First-principles data

Calculations on gaseous Se2 (name: diselenium) with ωB97M-V//ωB97X-D3(BJ) (remark: the singlet is spin-contaminated, so the true gap is probably about twice this) yield an electronic energy of the singlet relative to the triplet of 0.23 eV.
Calculations on gaseous IrHCl2 (name: dichlorohydridoiridium) with PBE0-D3(BJ)//ωB97X-D3(BJ) (remark: the singlet is spin-contaminated, so the true gap is probably about twice this) yield an electronic energy of the singlet relative to the triplet of 0.22 eV.
With ωB97M-V//ωB97X-D3(BJ), we obtain for gaseous Ni(dmamp)⁺ (triplet, cation of: (1-dimethylamino-2-methyl-2-propoxo)nickel) (remark: the singlet is spin-contaminated, so the true gap may differ much) an electronic energy of the singlet relative to the triplet of 0.33 eV.
With ωB97M-V//ωB97X-D3(BJ), we obtain for gaseous NiHI (name: hydridoiodonickel) (remark: the singlet is spin-contaminated, so the true gap may differ much) an electronic energy of the singlet relative to the triplet of 0.48 eV.
Calculations on gaseous IrO4⁻ (triplet, anion of: iridium tetroxide) with ωB97M-V//ωB97X-D3(BJ) (remark: the singlet is spin-contaminated, so the true gap is probably about twice this) yield an electronic energy of the singlet relative to the triplet of 0.20 eV.
With PBE0-D3(BJ)//ωB97X-D3(BJ), we obtain for gaseous RhOBr2⁺ (triplet, cation of: dibromooxorhodium) (remark: the singlet is spin-contaminated, so the true gap is probably about twice this) an electronic energy of the singlet relative to the triplet of 0.15 eV.
Calculations on gaseous Ni(acac)⁻ (triplet, anion of: (acetylacetonato)nickel) with ωB97M-V//ωB97X-D3(BJ) (remark: the singlet is spin-contaminated, so the true gap is probably about twice this) yield an electronic energy of the singlet relative to the triplet of 0.12 eV.
Calculations on gaseous RuF2(OH)⁺ (triplet, cation of: difluoro(hydroxo)ruthenium) with ωB97M-V//ωB97X-D3(BJ) (remark: the singlet is spin-contaminated, so the true gap is probably about twice this) yield an electronic energy of the singlet relative to the triplet of 0.35 eV.
Calculations on gaseous Mo(NtBu)H2 (name: (tert-butylimido)dihydridomolybdenum) with r2SCAN-D4//ωB97X-D3(BJ) (remark: the singlet is spin-contaminated, so the true gap is probably about twice this) yield an electronic energy of the singlet relative to the triplet of 0.26 eV.
Calculations on gaseous Sn(SH)⁻ (triplet, anion of: (sulfanyl)tin) with PBE0-D3(BJ)//ωB97X-D3(BJ) (remark: the singlet is spin-contaminated, so the true gap is probably about twice this) yield an electronic energy of the singlet relative to the triplet of 0.20 eV.
Calculations on gaseous Ti(NH2)2 (name: diamidotitanium) with ωB97M-V//ωB97X-D3(BJ) (remark: the singlet is spin-contaminated, so the true gap is probably about twice this) yield an electronic energy of the singlet relative to the triplet of 0.32 eV.
Calculations on gaseous Os(OH)4 (name: tetrahydroxoosmium) with r2SCAN-D4//ωB97X-D3(BJ) (remark: a ground state's spin is unsure) yield an electronic energy of the singlet relative to the triplet of 0.23 eV and an electronic energy of the quintet relative to the triplet of 0.14 eV.
Calculations on gaseous WHF2⁺ (triplet, cation of: difluorohydridotungsten) with ωB97M-V//ωB97X-D3(BJ) (remark: the singlet is spin-contaminated, so the true gap is probably about twice this) yield an electronic energy of the singlet relative to the triplet of 0.34 eV.
Calculations on gaseous MoF2(NH2)⁺ (triplet, cation of: amidodifluoromolybdenum) with B2GP-PLYP-D3(BJ)//ωB97X-D3(BJ) (remark: the singlet is spin-contaminated, so the true gap is probably about twice this) yield an electronic energy of the singlet relative to the triplet of 0.25 eV.
Calculations on gaseous MoH4 (name: molybdenum tetrahydride) with ωB97M-V//ωB97X-D3(BJ) (remark: the singlet is spin-contaminated, so the true gap is probably about twice this) yield an electronic energy of the singlet relative to the triplet of 0.43 eV.
Calculations on gaseous TaOI2⁻ (triplet, anion of: diiodooxotantalum) with PBE0-D3(BJ)//ωB97X-D3(BJ) (remark: the singlet is spin-contaminated, so the true gap may differ much; a ground state's spin is unsure) yield an electronic energy of the singlet relative to the triplet of 0.13 eV.
With ωB97M-V//ωB97X-D3(BJ), we obtain for gaseous Nb(NH2)4⁻ (triplet, anion of: tetraamidoniobium) (remark: a ground state's spin is unsure; the ion is at best metastable) an electronic energy of the singlet relative to the triplet of 0.06 eV.
Calculations on gaseous SCl⁺ (triplet, cation of: sulfur monochloride) with PBE0-D3(BJ)//ωB97X-D3(BJ) (remark: the singlet is spin-contaminated, so the true gap is probably about twice this) yield an electronic energy of the singlet relative to the triplet of 0.30 eV.
With PBE0-D3(BJ)//ωB97X-D3(BJ), we obtain for gaseous RuOBr3⁺ (triplet, cation of: tribromooxoruthenium) (remark: the singlet is spin-contaminated, so the true gap is probably about twice this) an electronic energy of the singlet relative to the triplet of 0.19 eV.
Calculations on gaseous WO(NMe2)⁻ (triplet, anion of: (dimethylamido)oxotungsten) with B2GP-PLYP-D3(BJ)//ωB97X-D3(BJ) (remark: the singlet is spin-contaminated, so the true gap is probably about twice this; a ground state's spin is unsure) yield an electronic energy of the singlet relative to the triplet of 0.25 eV.
With PBE0-D3(BJ)//ωB97X-D3(BJ), we obtain for gaseous RhO3⁻ (triplet, anion of: rhodium trioxide) (remark: the singlet is spin-contaminated, so the true gap is probably about twice this) an electronic energy of the singlet relative to the triplet of 0.37 eV.
With ωB97M-V//ωB97X-D3(BJ), we obtain for gaseous TiCl2(OtBu)⁻ (triplet, anion of: (tert-butoxo)dichlorotitanium) (remark: the singlet is spin-contaminated, so the true gap may differ much) an electronic energy of the singlet relative to the triplet of 0.20 eV.
With ωB97M-V//ωB97X-D3(BJ), we obtain for gaseous RhBr2⁻ (triplet, anion of: rhodium dibromide) (remark: the singlet is spin-contaminated, so the true gap is probably about twice this) an electronic energy of the singlet relative to the triplet of 0.41 eV.
With r2SCAN-D4//ωB97X-D3(BJ), we obtain for gaseous Ir(O2CH) (name: (formato)iridium) (remark: the singlet is spin-contaminated, so the true gap may differ much; a ground state's spin is unsure) an electronic energy of the singlet relative to the triplet of 0.05 eV.